Simulation summary

F_O in amorphous In-Ga oxide (In:Ga = 1:5), at an O site with original bond lengths of 1.83 and 1.85 Å (Ga–O) and 2.13 Å (In–O) by HISS (remark: a learned potential made the glass; not checked against measurements; one site in one model) -> Fermi level, counted upwards from the conduction band minimum, at which the ion takes two electrons and parts into a neutral O vacancy and a distant ion (charge +1) 0.00 eV
F_O in amorphous In-Zn oxide (In:Zn = 1:1), O site, originally CN = 4 with r(O–In) = 2.10, 2.14, 2.17, 2.18 Å by r²SCAN (remark: a learned potential made the glass; not checked against measurements; one site in one model) -> Fermi level, counted upwards from the conduction band minimum, at which the ion takes two electrons and parts into a neutral O vacancy and a distant ion (charge +1) 0.80 eV
F_O in amorphous Ga-Zn oxide (Ga:Zn = 5:1), at an O site with original bond lengths of 1.81 and 1.84 Å (Ga–O) and 2.08 Å (Zn–O) by DD-PBE0 (remark: a learned potential made the glass; not checked against measurements; one site in one model) -> Fermi level, counted upwards from the conduction band minimum, at which the ion takes two electrons and parts into a neutral O vacancy and a distant ion (charge +1) -0.84 eV
fluorine substituting for oxygen in amorphous InGaZnO₄ generated with a cooling rate of 3 K/ps, O site originally coordinated by Ga (1.82 Å), Zn (1.91 Å) and In (2.07 Å) by r²SCAN (remark: a learned potential made the glass; not checked against measurements; one site in one model) -> Fermi level, counted upwards from the conduction band minimum, at which the ion takes two electrons and parts into a neutral O vacancy and a distant ion (charge +1) 0.72 eV
Cl on O's site in amorphous Ga2O3, at an O site originally bonded to Ga at 1.79 Å, Ga at 1.86 Å, Ga at 1.98 Å by HISS (remark: a learned potential made the glass; not checked against measurements; one site in one model) -> Fermi level, counted upwards from the conduction band minimum, at which the ion takes two electrons and parts into a neutral O vacancy and a distant ion (charge +1) -0.59 eV
Cl_O defect in a-In-Ga-Zn-O with a cation ratio of In:Ga:Zn = 3:2:1, at an O site with original bond lengths of 1.86 and 1.95 Å (Ga–O) and 2.15 Å (In–O) by HISS (remark: a learned potential made the glass; not checked against measurements; one site in one model; includes a lasting rearrangement of the glass) -> Fermi level, counted upwards from the conduction band minimum, at which the ion takes two electrons and parts into a neutral O vacancy and a distant ion (charge +1) 0.88 eV
F on O's site in amorphous In-Ga-Zn oxide (In:Ga:Zn = 1:3:6), mean over sites by r²SCAN (remark: a learned potential made the glass; not checked against measurements; some of the neutral vacancies are shallow in r2SCAN, and may ionise in a larger cell) -> Fermi level, counted upwards from the conduction band minimum, at which the ion takes two electrons and parts into a neutral O vacancy and a distant ion (charge +1) 0.52 eV
Cl_O in amorphous Ga-Zn oxide (Ga:Zn = 1:5), O site, originally CN = 4 with r(O–Zn) = 1.82, 2.05, 2.12, 2.18 Å by HSE (remark: a learned potential made the glass; not checked against measurements; one site in one model; includes a lasting rearrangement of the glass) -> Fermi level, counted upwards from the conduction band minimum, at which the ion takes two electrons and parts into a neutral O vacancy and a distant ion (charge +1) 0.44 eV
Cl_O defect in a-In-Ga-Zn-O with a cation ratio of In:Ga:Zn = 4:2:3, at an O position whose bonds measured 1.89 and 1.92 Å to Ga and 2.29 and 2.30 Å to In before the defect was created by DD-PBE0 (remark: a learned potential made the glass; not checked against measurements; one site in one model; may include the glass's own relaxation) -> Fermi level, counted upwards from the conduction band minimum, at which the ion takes two electrons and parts into a neutral O vacancy and a distant ion (charge +1) 0.17 eV
F_O in amorphous In-Zn oxide (In:Zn = 2:1), threefold O site in the pristine host, with Zn at 1.90 Å and In at 2.05 and 2.08 Å by HSE (remark: a learned potential made the glass; not checked against measurements; one site in one model; includes a lasting rearrangement of the glass) -> Fermi level, counted upwards from the conduction band minimum, at which the ion takes two electrons and parts into a neutral O vacancy and a distant ion (charge +1) 0.69 eV
F_O defect in a-In-Ga-Zn-O with a cation ratio of In:Ga:Zn = 1:3:2, O site with Ga–O = 1.82 Å and Zn–O = 1.99, 2.00, 2.02 Å before defect formation by HISS (remark: a learned potential made the glass; not checked against measurements; one site in one model) -> Fermi level, counted upwards from the conduction band minimum, at which the ion takes two electrons and parts into a neutral O vacancy and a distant ion (charge +1) 0.11 eV
Cl on O's site in amorphous In-Ga oxide (In:Ga = 1:2), at an O site originally bonded to Ga at 1.88 Å, Ga at 1.94 Å, Ga at 2.03 Å, Ga at 2.07 Å by DD-PBE0 (remark: a learned potential made the glass; not checked against measurements; one site in one model; includes a lasting rearrangement of the glass) -> Fermi level, counted upwards from the conduction band minimum, at which the ion takes two electrons and parts into a neutral O vacancy and a distant ion (charge +1) -0.34 eV